Calculated properties

Ta4V2C3As3 (space group C2/c, no. 15) was studied in r²SCAN, where its As 4s-band center vs. EF (occupied states) equals -12.18 eV, its 4p orbital population per As atom (occupied states) equals 3.7 and its As 4p-band center vs. EF (occupied states) equals -4.33 eV.

Hf3CAs (space group Cmcm) was studied in r²SCAN, where its average interband ε₂ between 800 and 2500 nm equals 29.

Within r²SCAN, zirconium tetrafluoride (ZrF4) (space group I4_1/amd, no. 141) is found to have an average QTAIM atomic volume of Zr of 9.3 Å^3 and an average QTAIM atomic volume of F of 12.8 Å^3.

La2Pd5Sn (space group I4mm, no. 107) was studied in r²SCAN, where its interband ε2 at 3 eV equals 13 and its interband ε2 at 5 eV equals 9.3.

ordered PdIn0.5Ga2.5 (space group Immm, no. 71) was studied in r²SCAN, where its width of the photon-energy range with hyperbolic dispersion equals 0.00 eV and its average interband ε₂ between 800 and 2500 nm equals 52.

Within r²SCAN, Sc5Bi3 (space group P6_3/mcm, no. 193) is found to have an elastic modulus c11 of 129 GPa, an elastic modulus c12 of 61.7 GPa, an elastic modulus c13 of 31.2 GPa, an elastic modulus c33 of 133 GPa and an elastic modulus c44 of 33.0 GPa.

Within r²SCAN+rVV10, ordered Sr0.5Ca0.5SbAs (space group Pm, no. 6) is found to have a reflectance at 450 nm of 46 %, a reflectance at 550 nm of 53 %, a reflectance at 633 nm of 57 % and a reflectance at 650 nm of 58 %.

Na2CuBr4 (space group C2/m, no. 12) was studied in r²SCAN+U+rVV10, where its average QTAIM atomic volume of Na equals 9.3 Å^3, its average QTAIM atomic volume of Cu equals 12.8 Å^3 and its average QTAIM atomic volume of Br equals 38.6 Å^3.

Within r²SCAN+rVV10, Sb2AsP (space group Pm, no. 6) is found to have a 5s orbital population per Sb atom (occupied states) of 1.8, a Sb 5s-band center vs. EF (occupied states) of -9.40 eV, a 5p orbital population per Sb atom (occupied states) of 2.9, a Sb 5p-band center vs. EF (occupied states) of -4.17 eV, a 4s orbital population per As atom (occupied states) of 1.8 and an As 4s-band center vs. EF (occupied states) of -11.26 eV.

Rb2VCl5 (space group Fmm2, no. 42) was studied in r²SCAN+SOC, where its magnetocrystalline anisotropy coefficient equals 0.017 MJ/m³ and its magnetocrystalline energy equals 0.026 meV per magnetic atom.

Y3Co7Cu2 (space group R-3m, no. 166) was studied in r²SCAN, where its elastic modulus c11 equals 199 GPa, its elastic modulus c12 equals 120 GPa, its elastic modulus c13 equals 67.7 GPa, its elastic modulus c33 equals 190 GPa, its elastic modulus c44 equals 11.7 GPa and its elastic modulus c14 equals -7.3 GPa.

Within r²SCAN shifted to the HSE06 gap+SOC, BiAlO3 (space group P4mm, no. 99) is found to have a direct absorption edge (α = 1 μm⁻¹) of 3.13 eV, a calculated E_onset − Eg of 0.51 eV, a direct absorption edge (α = 10 μm⁻¹) of 4.02 eV, a direct contribution to the absorption coefficient at 589 nm of 0.00 per μm and a photovoltaic efficiency limit of a 0.5 μm film from direct optical transitions of 2.5 %.

Within r²SCAN, Na5OsO4N (space group Cmcm, no. 63) is found to have an Os–N nearest-neighbor distance of 1.68 Å, an Os–O nearest-neighbor distance of 1.98 Å and a Na–O nearest-neighbor distance of 2.23 Å.

Within r²SCAN+U, Fe2CrO5 (space group Cmcm, no. 63) is found to have an electron band mass of 15.00 m_e.

Within r²SCAN, Sr5Ga2 (space group C2/c, no. 15) is found to have a Drude plasma frequency of 1.11 eV, a Fermi-surface rms average of vF of 1.94 ×10⁵ m/s, a ρλ of 84.6 ×10⁻¹⁶ Ω m², a lowest Drude plasma frequency of 1.00 eV, a largest principal value of ωp of 1.19 eV and a figure of merit ρλ along the optimal transport axis of 76.7 ×10⁻¹⁶ Ω m².

Within r²SCAN+rVV10, Rb4PbP2Se8 (space group Ibam, no. 72) is found to have a lead electric field gradient (Vzz) of -9.97 ×10²¹ V/m², an asymmetry parameter of the electric field gradient at Pb of 0.31, a phosphorus electric field gradient (Vzz) of 1.13 ×10²¹ V/m² and an asymmetry parameter of the electric field gradient at P of 0.27.

The 99Ru nuclear gamma resonance (NGR) spectrum of ScRu3Ga2 (space group P-3m1, no. 164) was studied in r²SCAN, where its mean IS (vs. metallic Ru) equals -0.48 mm/s.

MgZrRh2 (space group P4/mmm, no. 123) was studied in r²SCAN, where its interband ε2 at 0.5 eV equals 16, its interband ε2 at 0.75 eV equals 37, its interband ε2 at 1 eV equals 57, its interband ε2 at 1.25 eV equals 47, its interband ε2 at 1.5 eV equals 30 and its interband ε2 at 2 eV equals 20.

Within r²SCAN, LuGa(BO3)2 (space group R-3, no. 148) is found to have a splitting of the top two valence bands of 0.15 eV.

RbSnSe2S (space group P-1, no. 2) was studied in r²SCAN+rVV10, where its electron band mass equals 0.56 m_e.

Within r²SCAN, Al2SiSe (space group I-42d) is found to have an electron mass m* in the basal (ab) plane of 0.46 m_e and a me* along c of 0.39 m_e.

Within r²SCAN+rVV10, MgPtF6 (space group C2/m) is found to have a 5d orbital population per Pt atom (occupied states) of 7.3, a band center ε_5d − E_VBM of occupied Pt states of -3.24 eV, a 2p orbital population per F atom (occupied states) of 5.6 and a band center ε_2p − E_VBM of occupied F states of -3.59 eV.

Co3Ni4Rh2 (space group C2/m, no. 12) was studied in r²SCAN, where its magnetization equals 1.22 T and its DOS spin polarization at EF equals -68 %.

NpPd2Au3 (space group Imm2) was studied in r²SCAN, where its E_f equals -0.56 eV per atom.

Within r²SCAN, YZr4O9 (space group P1, no. 1) is found to have an electron band mass of 3.00 m_e.

NaHgAlCl6 (space group C2, no. 5) was studied in r²SCAN+rVV10, where its electron band mass equals 0.67 m_e.

Sn2OClF (space group Cmme) was studied in r²SCAN, where its 5s orbital population per Sn atom (occupied states) equals 1.8, its band center ε_5s − E_VBM of occupied Sn states equals -4.13 eV, its 5p orbital population per Sn atom (occupied states) equals 1.0, its band center ε_5p − E_VBM of occupied Sn states equals -3.61 eV, its 2p orbital population per O atom (occupied states) equals 5.0 and its band center ε_2p − E_VBM of occupied O states equals -3.92 eV.

Na2Pt3In (space group R-3m, no. 166) was studied in r²SCAN, where its volume-normalised absorption cross-section of a small spherical particle in water over 400–700 nm equals 19 μm²/μm³ and its volume-normalised absorption cross-section of a small spherical particle in water over 700–1350 nm equals 5.5 μm²/μm³.

Within r²SCAN, Sc4VRu5 (space group P4/mmm, no. 123) is found to have a 3d orbital population per Sc atom (occupied states) of 1.8, a Sc 3d-band center vs. EF (occupied states) of -1.90 eV, a 3d orbital population per V atom (occupied states) of 3.7, a V 3d-band center vs. EF (occupied states) of -2.48 eV, a 4d orbital population per Ru atom (occupied states) of 7.5 and a Ru 4d-band center vs. EF (occupied states) of -2.01 eV.

The 197Au nuclear gamma resonance (NGR) spectrum of ScPdAuZn (space group F-43m, no. 216) was studied in r²SCAN, where its quadrupole splitting (QS) at the Au site equals 0.00 mm/s.

Y3Ag3HfSe8 (space group R-3m) was studied in r²SCAN+rVV10, where its electron band mass equals 0.90 m_e.

Within r²SCAN, MnRhAs2 (space group Pmc2_1, no. 26) is found to have a 4p orbital population per As atom (occupied states) of 3.6 and an As 4p-band center vs. EF (occupied states) of -4.31 eV.